formula, space group, functional, remark, "energy of mixing ΔE_mix (reference states: InGa2As3 and AlGa2As3, both in space group I-4m2) [meV atom⁻¹]"
AlInGa4As6, C222, rSCAN, doubtful: it includes the strain energy of another functional's geometry, -0.263